Computed values

Cu(111) (clean) vs. a-HfO₂ (6.7 OH nm⁻²), initial uptake of (cyclopentadienyl)tris(dimethylamido)hafnium after the inhibitor pyridine (100 Pa; a full layer wherever it stays), p_precursor = 10 Pa; transition-state theory on r2SCAN+rVV10 (no better than guessing on published processes) (remark: this method missed its lab check on sticking probabilities; first steps on ideal surfaces, not a film's selectivity; one patch of a glass that a learned potential made; this approach missed its lab check on selectivity; uptake on Cu(111) is rough); log10[uptake rate on Cu(111) / uptake rate on HfO₂] at 150 °C -29.9; log10[uptake rate on Cu(111) / uptake rate on HfO₂] at 250 °C -25.4; log10[uptake rate on Cu(111) / uptake rate on HfO₂] at 350 °C -0.8